iron tetraboride(001) surface in Pnnm, No. 58, 4.5 Å slab | LDA (remark: doubtful) | density of states within about 0.2 eV of the Fermi level 0.440 states/eV per atom
VWN2 in Imm2, No. 44 | r2SCAN | density of states within about 0.2 eV of the Fermi level 0.521 states/eV per atom | mean Fermi velocity 3.893 10⁵ m/s
NaAlGe in P4/nmm, (100) surface, 8.3 Å film | PBE (remark: doubtful) | density of states within about 0.2 eV of the Fermi level 0.117 states/eV per atom
B2 IrAl in Pm-3m | LDA (remark: doubtful) | density of states within about 0.2 eV of the Fermi level 0.272 states/eV per atom
Au3Mg2(0001) surface in P-3m1, No. 164, 16.8 Å slab | PBE+D3(BJ) (remark: doubtful) | density of states within about 0.2 eV of the Fermi level 0.376 states/eV per atom
HfZrTiN3(010) surface in Imm2, No. 44, 8.9 Å slab | PBEsol | density of states within about 0.2 eV of the Fermi level 0.454 states/eV per atom
fct CoPt(110) surface, 5.6 Å slab | PBEsol | density of states within about 0.2 eV of the Fermi level 1.724 states/eV per atom | largest spin moment on one atom 2.028 μB
NbSSe in R3m, No. 160, 2D slab, 3L | PBE+D3(BJ) | density of states within about 0.2 eV of the Fermi level 0.863 states/eV per atom
GST124(10-11) surface in R-3m, No. 166, 7.3 Å slab | WC | density of states within about 0.2 eV of the Fermi level 0.671 states/eV per atom
Fe3CoPtNi in Amm2, No. 38 | PBE | density of states within about 0.2 eV of the Fermi level 0.899 states/eV per atom | spin polarisation near the Fermi level -58.96 % | largest spin moment on one atom 2.810 μB
TiZrNTe2 in R3m, No. 160, 2D slab, 2L | r2SCAN | density of states within about 0.2 eV of the Fermi level 0.391 states/eV per atom
ordered PtGe0.5Si0.5(010) surface in P21/m, No. 11, 5.5 Å slab | LDA | density of states within about 0.2 eV of the Fermi level 0.473 states/eV per atom
TaPbSe2(11-20) surface in P-6m2, No. 187, 3.5 Å slab | PBE (remark: doubtful) | density of states within about 0.2 eV of the Fermi level 0.596 states/eV per atom
gallium antimonide, slab cut parallel to the (110) plane, about 9 Å thick, with nitrogen in place of the outermost antimony | r2SCAN | density of states within about 0.2 eV of the Fermi level 0.507 states/eV per atom
Si3CGe2 in P3m1, No. 156 | PBE | density of states within about 0.2 eV of the Fermi level 0.130 states/eV per atom
HfZr2CN2(010) surface in Imm2, No. 44, 6.9 Å slab | PBEsol | density of states within about 0.2 eV of the Fermi level 0.304 states/eV per atom
InTe, (110) film, about 13 Å thick | revPBE | density of states within about 0.2 eV of the Fermi level 0.476 states/eV per atom
indium in I4/mmm, No. 139 | PBE | density of states within about 0.2 eV of the Fermi level 0.452 states/eV per atom | mean Fermi velocity 14.60 10⁵ m/s
CoFe(10-10) surface in R-3m, No. 166, 5.7 Å slab | PBEsol (remark: doubtful) | density of states within about 0.2 eV of the Fermi level 1.084 states/eV per atom
vanadium dioxide, slab cut parallel to the (100) plane, about 11 Å thick, with selenium in place of the outermost oxygen | PW91 | density of states within about 0.2 eV of the Fermi level 0.460 states/eV per atom | spin polarisation near the Fermi level 81.35 % | largest spin moment on one atom 1.298 μB
WN in P63/mmc, (10-10) surface, 9.8 Å film | PBE | density of states within about 0.2 eV of the Fermi level 0.296 states/eV per atom
fluorite-type cobalt disilicide(111) surface, 12.3 Å slab | PBEsol | density of states within about 0.2 eV of the Fermi level 0.521 states/eV per atom
NiSb2 in Pnnm, (001) surface, 5.8 Å film | PBE | density of states within about 0.2 eV of the Fermi level 0.563 states/eV per atom
HfNb3N4 in Imm2, No. 44 | PBE | density of states within about 0.2 eV of the Fermi level 0.349 states/eV per atom